| Crystal | Symmetry | Functional | Result | experiment |
|---|---|---|---|---|
| rhombohedral Nb₂CN | No. 160 | r²SCAN | calculated electronic band gap 0.0 eV | - |
| wurtzite lithium bromide | No. 186 | r2SCAN+D4 | calculated min. direct gap 5.68 eV | LiBr (rock salt, Fm-3m): band gap 7.6 eV (mostly low-temperature values) |